DFT results

Q: What does HSE06 hybrid DFT give for monoclinic ZrMgGd₂O₆ (space group P2₁/c, monoclinic) (elements: Mg and Zr)?
A: The energy cost of the most favourable interchange of one magnesium atom and one zirconium atom is 0.63 eV.